[r2SCAN meta-GGA] AuAlSe2O8 (C2/m): ⟨dNN⟩ (Au site, 2-fold coordination) = 2.033 Å
[r2SCAN meta-GGA] AuCdKS2 (P2/c) (remark: doubtful: two programs disagree under PBEsol): ⟨dNN⟩ (Au site, 2-fold coordination) = 2.315 Å